1. Ca₃SbBr₃ (Pm3̄m), Br(Sb)⁰ center, 28 atoms/cell: DFT-r2SCAN (remark: doubtful) net μ_spin per cell 0.100 Bohr magnetons, largest atomic spin magnetic moment 0.004 Bohr magnetons